Calculated properties

monoclinic TaWTi6C8 [#10], uniaxially strained by -1.5% along [010] / GFN1-xTB (tight binding) / strain-induced change in total energy 2.562 meV per atom / longitudinal stress in uniaxial tension (+) or compression (−) -6.151 GPa
Cu2ZnGeTe4 [I-42m], -1.5% uniaxial strain along [001] / r2SCAN meta-GGA / strain-induced change in total energy 0.773 meV per atom / longitudinal stress in uniaxial tension (+) or compression (−) -0.615 GPa
tetragonal MgZn4O5 [#119], uniaxially strained by -2.25% along [001] / rigid-ion Morse (force field) / strain-induced change in total energy 0.697 meV per atom / longitudinal stress in uniaxial tension (+) or compression (−) -0.784 GPa
tetragonal CaFeF4 [#140], biaxial ε_∥ = +1.2%, (001) plane / MACE-MPA-0 (machine-learned potential) / strain-induced change in total energy 1.433 meV per atom / average in-plane stress (tensile positive) 1.397 GPa
ThNi5 [P6/mmm], +1.5% biaxial strain in the (0001) plane, other dimensions held / MACE-MPA-0 (machine-learned potential) / strain-induced change in total energy 6.609 meV per atom / average in-plane stress (tensile positive) 4.871 GPa
PbSe, sheet, in-plane ε_xx = ε_yy = -1.2% / GFN1-xTB (tight binding) / strain-induced change in total energy 3.862 meV per atom / avg. in-plane σ_2D (tension > 0) -1.239 N/m
rhombohedral Hf2ZrTiN4 [#160], uniaxial [11-20] strain of +1.5%, laterally clamped / SevenNet-0 (machine-learned potential) / strain-induced change in total energy 3.098 meV per atom / longitudinal stress in uniaxial tension (+) or compression (−) 5.799 GPa
IrO2, sheet, in-plane ε_xx = ε_yy = +2% / MACE-MPA-0 (machine-learned potential) / strain-induced change in total energy 10.29 meV per atom / avg. in-plane σ_2D (tension > 0) 2.782 N/m
L21 AuCuZn2, uniaxially strained by +1% along [111] / SevenNet-l3i5 (machine-learned potential) / strain-induced change in total energy 0.250 meV per atom / longitudinal stress in uniaxial tension (+) or compression (−) 0.530 GPa
monoclinic Pb3Zn2SeTe4 [#12], uniaxially strained by -0.8% along [100] / PET-MAD-S 1.6 (machine-learned potential) / strain-induced change in total energy 0.109 meV per atom / longitudinal stress in uniaxial tension (+) or compression (−) -0.134 GPa
tetragonal SnSi2 [#119], biaxial ε_∥ = -1.6%, (110) plane / PET-MAD-S 1.6 (machine-learned potential) / strain-induced change in total energy 4.246 meV per atom / average in-plane stress (tensile positive) -1.745 GPa
tetragonal LaLuAl2O6 [#121], uniaxial [001] strain of +3.6%, laterally clamped / PET-OMAD-S (machine-learned potential) / strain-induced change in total energy 12.86 meV per atom / longitudinal stress in uniaxial tension (+) or compression (−) 10.55 GPa
orthorhombic SnGeO4 [#65], uniaxial [001] strain of +3%, laterally clamped / rigid-ion Morse (force field) / strain-induced change in total energy 13.13 meV per atom / longitudinal stress in uniaxial tension (+) or compression (−) 12.74 GPa
monoclinic PtNiGeSi [#4], biaxial ε_∥ = +3%, (100) plane / WC (remark: doubtful: it includes the strain energy of another functional's geometry) / strain-induced change in total energy 6.028 meV per atom
trigonal Cd4SSe2Te [#156], biaxial ε_∥ = -1.5%, (0001) plane / DFT (PBE) / strain-induced change in total energy 3.468 meV per atom / average in-plane stress (tensile positive) -1.152 GPa
In2GeSiO7 [Cm], +2% biaxial strain in the (001) plane, other dimensions held / SevenNet-0 (machine-learned potential) / strain-induced change in total energy 9.203 meV per atom / average in-plane stress (tensile positive) 5.507 GPa